the study of doping limits (r²SCAN, against HSE06's band edges) gives α-niobium dioxide a lowest Fermi level attainable by p-type doping, referenced to the VBM of 0.39 eV and an n-type doping limit below the CBM of -0.23 eV. the study of doping limits (r²SCAN+rVV10, against HSE06's band edges) gives Cs2LiSbCl6 [No. 225] a lowest Fermi level attainable by p-type doping, referenced to the VBM of 0.22 eV and an n-type doping limit below the CBM of 2.18 eV. the study of doping limits (r²SCAN+rVV10, against HSE06's band edges) gives LiAl5Sb4Te2 [C2] a lowest Fermi level attainable by p-type doping, referenced to the VBM of 0.74 eV and a lesser of the p-type doping limit above EV and the n-type doping limit below EC of 0.59 eV. the study of doping limits (r²SCAN, against HSE06's band edges) predicts that Ba3PtO4 [No. 25] has a lowest Fermi level attainable by p-type doping, referenced to the VBM of -0.59 eV and an n-type doping limit below the CBM of 0.32 eV. the study of doping limits (r²SCAN+rVV10, against HSE06's band edges) predicts that Si9Se2 [No. 115] has a lowest Fermi level attainable by p-type doping, referenced to the VBM of -1.07 eV and an n-type doping limit below the CBM of -0.63 eV. the study of doping limits (r²SCAN, against HSE06's band edges) gives Cs2Mg8SbAs5 [No. 123] a lowest Fermi level attainable by p-type doping, referenced to the VBM of 0.12 eV and an n-type doping limit below the CBM of -0.67 eV. the study of doping limits (r²SCAN, against HSE06's band edges) gives ordered Cd0.25Zn0.75O [No. 31] a lowest Fermi level attainable by p-type doping, referenced to the VBM of 0.15 eV and an n-type doping limit below the CBM of -1.72 eV. the study of doping limits (r²SCAN, against HSE06's band edges) gives ordered In0.5Al0.5N [No. 33] a lowest Fermi level attainable by p-type doping, referenced to the VBM of 0.28 eV, an n-type doping limit below the CBM of -1.32 eV and a larger of the n-type and p-type doping limits of 0.28 eV.